DFT results

compound, case, method, remark, stable charge state q at EF = EV (Si0.5Ge0.5) [e], stable defect charge state at EF = EC of Si0.5Ge0.5 [e]
interstitial H near the interface of SiO2 on Si0.5Ge0.5(001) strained to Si, "0.9 Å into the amorphous SiO2 from interface 2, bonded to 1 O at charge +1, bonded to 1 Si at charge -1", DFT (r2SCAN), one site in one model; shallow levels aren't counted; its rebonding leaves an atom further out short of a bond, 0.00, -1